{"formula": "O vacancy near the amorphous Al2O3/amorphous InGa3Zn2O8 interface", "case": "distance to interface 2 = 1.2 Å, in a-Al2O3, Al coordination number 3", "xc": "HISS", "remark": "one site in one model; shallow levels aren't counted; a nearby site is lower; a lower state of another sort isn't counted; a lower structure may be missing", "stable charge across the gap of amorphous InGa3Zn2O8 [e]": 2}
{"formula": "missing O atom with 2 H atoms added, near the boundary of amorphous HfO2 on amorphous InGa3Zn2O8", "case": "0.2 angstroms inside the HfO2 (amorphous) from interface 1", "xc": "HISS", "remark": "one site in one model; shallow levels aren't counted; the passivant doesn't stay bonded at the defect", "stable charge across the gap of amorphous InGa3Zn2O8 [e]": 4}